DFT results

r2SCAN-D4/SMD//B3LYP-D4 run on acid hydrolysis of the Nb–O bond in the Nb2O5 cluster model NbO(OH)2-ONbO(OH)2 by aqueous H3O⁺, extra explicit H2O: 3, etchant: 1 mol/L, reaction type: hydrolysis (remark: this method missed its lab check; rough, as its top isn't a saddle; the metal has fewer neighbors than in many solids, so may react far more easily than its film; the metal may hold too few waters; ωB97M-V's barriers on metals are below measured ones; forms with a further bridge, which can be much lower, were left out) finished: Gibbs energy barrier at 25 °C (largest rise from the reactants or any minimum reached first) = 46.4 kJ/mol, log10 of the Eyring rate per bond in s⁻¹ (25 °C, 1 mol/L of etchant) = 4.7
optB88-vdW//rev-vdW-DF2 run on CO2(ads) → CO(ads) + O(ads) on Mo(110) at a C precoverage of 5.3 nm⁻², lateral cell area: 1.12 nm² (remark: the same calculation in rev-vdW-DF2 missed its lab check on clean surfaces' barriers; the layer has a lower arrangement that the search missed; the surface itself rearranges) finished: energy of the transition state less that on the clean surface, both relative to the gas = -0.46 eV
HSE06 on r2SCAN+rVV10 geometries run on a free-standing (011) film of 8 cation layers cut from monoclinic (P21/c) HfO2, in-plane lattice relaxed, with areas as cut, bare (remark: not checked against measurements; the k-mesh can miss a band edge) finished: ionisation energy (mean of both faces) = 7.08 eV, electron affinity (mean of both faces) = 1.69 eV, calculated band gap (counting any surface states) = 5.40 eV
harmonic transition-state theory on rev-vdW-DF2 run on CH3N(CH)CH2* dissociation to CH3N(C)CH2* + H* at the (111) surface of iridium (remark: this method missed its lab check on barriers) finished: log10 of the forward rate constant in s⁻¹ (200 °C) = 6.8, log10 of the forward rate constant in s⁻¹ (300 °C) = 8.0, log10 of the forward rate constant in s⁻¹ (400 °C) = 8.8, log10 of the backward rate constant in s⁻¹ (300 °C, per site at unit coverages) = 7.0
rev-vdW-DF2 run on cyclopentadiene adsorbed on Ni/Si-terminated NiSi(111) finished: shortest bond from adsorbate C to surface Si = 1.90 Å, shortest bond from adsorbate C to surface Ni = 2.12 Å, longest C-C bond length within the adsorbate = 1.55 Å
LC-ωPBE-D3(BJ)/SMD//B3LYP-D4 run on splitting of the silicon–hydrogen bond of Si(GeH3)2(OH)–H (a cluster mimicking SiGe) by solvent water, associative reaction in pure water with 3 more waters included explicitly (remark: this method missed its lab check; in ωB97M-V/SMD it lies below a neighboring minimum, so is no barrier from that side) finished: Gibbs energy of the first transition state relative to the separated reactants (Si-O forms and 2 H transfers, 25 °C) = 88.3 kJ/mol
HSE06 ΔSCF on r2SCAN geometries run on monoclinic InGaZnO4 in P2/m, Mg_Zn-F_O associate, Ga and Zn ordered in rows, charge +1, on the O site with 1 Zn at 1.98 Å and 3 In at 2.15 to 2.17 Å, atom: Mg with 4 O at 1.94 to 2.10 Å and 1 F at 2.03 Å, part of the defect (remark: such values missed their lab check, which had only other elements; the frozen core may make Mg's shifts 10 to 20% too large) finished: core-level Mg 2p binding-energy shift (relative to Mg on Zn's site at charge 0) = 0.60 eV
rev-vdW-DF2 run on CHCHCHCHCHCH adsorbed on the Rh (111) facet (remark: this method missed its lab check) finished: formation energy (against CH4(g) and H2(g)) = 4.81 eV
r2SCAN+rVV10 run on H-covered Si(001)-2×1, strained by −3.0% in its plane, reaction H* + H* → H2(g) (recombinative desorption) at the two atoms of one dimer (Si-H and Si-H), 2.22 nm² cell finished: zero-point correction to the activation barrier = -0.10 eV, zero-point correction to the reaction energy (to the separated products) = -0.16 eV
LAK on r2SCAN geometries run on amorphous multicomponent oxide with In, Ga and Zn cations in a mole ratio of 3:1:1, Zn atom (neighbours O at 1.89, 1.91 and 1.97 Å; nearest metal In at 2.92 Å; 2.59 Å from the defect) at an O vacancy (charge +2; the missing O was bonded to 1 In and 3 Zn; nearest metals Zn at 2.2 Å, Zn at 2.6 Å, In at 2.7 Å, Zn at 2.7 Å and Zn at 3.3 Å) (remark: such values missed their lab check; a learned potential made the glass) finished: quadrupole coupling C_Q of ⁶⁷Zn = 47.8 MHz, field-gradient asymmetry η = 0.48
transition-state theory on r2SCAN+rVV10 run on methylated amorphous SiO2 (a model of SiOCH), with 2.8 Si-CH3 and 1.4 OH per nm², RuO4 adsorbed on a full inhibitor layer of butanoic acid (bound by nPrCOOH + OH* → C4H7O2* + H2O; 0.7 per nm²), 1.45 nm² cell (remark: not checked against measurements; one patch of a glass that a learned potential made; the slab may have a lower form; with estimated vibrations) finished: Arrhenius activation energy of molecular desorption (250 °C) = 0.35 eV, log10 of the prefactor of molecular desorption in s⁻¹ (250 °C) = 15.4, log10 of the rate constant of molecular desorption in s⁻¹ (150 °C) = 11.2, log10 of the rate constant of molecular desorption in s⁻¹ (250 °C) = 12.0, log10 of the rate constant of molecular desorption in s⁻¹ (350 °C) = 12.6
transition-state theory on r2SCAN+rVV10 run on clean Ru(0001), reaction AlMe2(OiPr) → AlMe(OiPr)* + Me* (AlMe2(OiPr) = isopropoxodimethylaluminium) at a full inhibitor layer of acetic acid (bound by AcOH → C2H3O2* + ½ H2; 7.6 per nm²), A = 1.57 nm², P = 10 Pa (remark: not checked against measurements; from a constrained structure, not a true saddle; the final products' energy is unknown; with estimated vibrations) finished: log10 of the net rate per site in s⁻¹, ignoring competing reactions (150 °C) = -41.9, log10 of the net rate per site in s⁻¹, ignoring competing reactions (250 °C) = -34.4, log10 of the net rate per site in s⁻¹, ignoring competing reactions (350 °C) = -29.3